Calculated properties

## H-decorated O vacancy near the interface of amorphous ZrO2 on amorphous SiO2, 0.3 Å from interface 1 on the amorphous ZrO2 side
r²SCAN results
remark: one site in one model; includes a wider rearrangement of the stack; its depth differs with its charge; not checked against measurements
EB, positive when bound, relative to interstitial H 4.0 Å deep in amorphous SiO2, EF = E_CBM of amorphous ZrO2: 1.26 eV